First-principles data

1. HfGeSeTe3 in No. 36, external pressure of 4 GPa: HSE06+D3(BJ) theoretical band gap 0.52 eV